Simulation summary

The Mössbauer signal from 193Ir nuclei in orthorhombic BiIrO8Y2 (space group Cmmm) was studied in DFT (r2SCAN), where its Ir IS vs. Ir metal equals 0.25 mm/s.
Within DFT (r2SCAN), rhombohedral Hf3NiS6 (space group R-3) is found to have a magnetic moment per atom of 0.00 μ_B/atom.